Calculated properties

Q: What does r2SCAN-D4//ωB97X-D3(BJ) give for the gas-phase abstraction InF3 + CH3 → InF2 + CH3F (remark: the same calculation in ωB97M-V missed its lab check on activation energies)?
A: The activation enthalpy at 298 K relative to the separated reactants on the doublet surface is 36.6 kJ mol⁻¹.

Q: What does PBEsol ΔSCF on r2SCAN+rVV10 geometries give for a C atom (in C12H33N4Ti; bonded to 3 H and C; one of 4 alike) of reacted Ti(NEtMe)4 (turned into C12H33N4Ti (with H from the slab, on O)) on α-cristobalite SiO2(101) slab with single (Q3) silanols at a coverage of 4.9 nm⁻² (surface coverage 0.61 nm⁻²) (remark: not checked against measurements; other products may be lower)?
A: The core-level C 1s binding-energy shift (relative to C bonded to 3 H and C in gaseous Ti(NEtMe)4) is 0.08 eV.

Q: What does HSE06 ΔSCF give for an N atom (bonded to 3 Si at 1.68 to 1.76 Å; 3.8 Å from the defect's centre; 3.7 Å into the amorphous Si3N4 from the interface) at a Si dangling bond (backed by two N and one O) (charge -1; 0.2 Å into the amorphous Si3N4 from the interface) in a stack of SiO2 over Si3N4 (remark: atoms' shifts narrowly missed their lab check; one small model of the interface)?
A: The core-level shift (CLS) of N 1s from its mean binding energy inside the pristine (defect-free) amorphous Si3N4 is -0.52 eV.

Q: What does r2SCAN on r2SCAN+rVV10 geometries give for reacted SnCl4 (split into Cl2Sn (on Si) and 2 × Cl (on Si)) on bare (100)-oriented silicon surface with asymmetric dimers in a primitive (2×2) pattern (surface coverage 0.85 nm⁻²) (remark: other products may be lower)?
A: The ΔE_vac relative to the adsorbate-free surface is -0.27 eV.

Q: What does DFT-r2SCAN give for an In atom (bonded to 6 O; 3.36 Å from the defect) at interstitial H (charge -1; as H on metal; nearest metals Zn at 1.8 Å, In at 1.8 Å, In at 2.8 Å, Ga at 2.9 Å and In at 3.0 Å) in amorphous In-Ga-Zn oxide (In:Ga:Zn = 4:1:1) (remark: such values missed their lab check, which had only other elements; a learned potential made the glass; usually not the lowest form at this charge)?
A: The indium-115 quadrupolar coupling C_Q is 72 MHz and the electric field gradient asymmetry parameter is 0.36.

Task: estimate the r2SCAN-D4//ωB97X-D3(BJ) result for the gas-phase dissociative electron attachment e⁻ + ZnCl(dmae) → ZnCl + dmae⁻ (dmae: 2-dimethylaminoethoxo) (remark: not checked against measurements).
Answer: thermochemical threshold E_th(0 K) 2.39 eV

Task: estimate the rev-vdW-DF2 result for Sn(NMe2)4 adsorbed on bare Co(0001) (not dissociated, surface concentration 0.68E14 cm-2) (remark: at best metastable, as a reacted form is lower in r2SCAN+rVV10).
Answer: d_min(Sn_ads-Co_surf) 2.77 Å

Q: What does transition-state theory on r2SCAN+rVV10 give for the reaction Hf(NMe2)4 → Hf(NMe2)3* + NMe2* (Hf(NMe2)4 = tetrakis(dimethylamido)hafnium) at a full inhibitor layer of butylamine (bound by BuNH2 → C4H10N* + ½ H2; 2.5 per nm²) on bare ruthenium(0001) (surface cell area 1.57 nm², p = 10 Pa) (remark: not checked against measurements; from a constrained structure, not a true saddle; the final products' energy is unknown; the inhibitors move aside, over an unknown barrier; with estimated vibrations)?
A: The log10 of the net rate per site in s⁻¹ at 150 °C, for this reaction in the absence of competing ones is -22.9, the log10 of the net rate per site in s⁻¹ at 250 °C, for this reaction in the absence of competing ones is -19.8 and the log10 of the net rate per site in s⁻¹ at 350 °C, for this reaction in the absence of competing ones is -17.7.

Task: estimate the r2SCAN+rVV10 result for interstitial hydrogen close to the interface of a-HfO2 on 1L MoS2 (host a-HfO2, depth from interface 2: 5.9 Å, bonded neighbors: 1 O at q = +1, 2 Hf at q = -1) (remark: one site in one model; shallow levels aren't counted).
Answer: thermodynamically stable charge state over the entire 1L-MoS2 band gap 1 e

Q: What does ωB97M-V//ωB97X-D3(BJ) give for the gas-phase dissociation Sc(vinyl)Cl2 → ScCl2 + C2H3 (remark: not checked against measurements; unsure, as CCSD(T) disagrees)?
A: The D_0 is 3.51 eV.

Q: What does ωB97M-V/SMD//B3LYP-D4 with no outer waters give for [Cr(NH2OH)(H2O)5]³⁺ dissolved in water (octahedral, quartet, ligand bound by 1 O on N, protonated at amine N; ligand, in any protonation state: hydroxylamine)?
A: The Wiberg bond order from Cr to the ligand's O on N is 0.57, the min. Cr–O(aqua) Wiberg bond order (WBO) is 0.30 and the highest Wiberg bond index (WBI) between Cr and a coordinated water molecule is 0.35.

Q: What does HSE06 on r2SCAN geometries give for an O atom (bonded to 1 In, 1 Ga and 1 Zn; 4.00 Å from the defect) at interstitial H (charge -1; as a hydroxyl; nearest metals Zn at 2.4 Å, Zn at 2.4 Å, Ga at 2.7 Å, In at 3.0 Å and Zn at 3.4 Å) in amorphous InGaZnO4 of low density (5.24 g/cm³) (remark: such values missed their lab check; a learned potential made the glass; metals trap two of the electrons, and in HSE06 such forms are almost never as stable as charge +1; includes a lasting rearrangement of the glass)?
A: The C_Q(¹⁷O) is 6.23 MHz.